Benchmark for DyP (Fm-3m)

Density
- calculated, PBEsol: 7.35 g/cm³
- calculated, r²SCAN+rVV10: 7.14 g/cm³
- calculated, r²SCAN: 7.07 g/cm³
- expt.: 7.107 g/cm³ (X-ray)